Calculated properties

According to RPBE, ScIn$_2$Al$_3$N$_6$ (P3m1) (remark: doubtful: it includes the strain energy of another functional's geometry) has an alloy formation enthalpy from the P3m1 parent compounds InAlN$_2$ and ScAlN$_2$ of 2.121 meV atom⁻¹.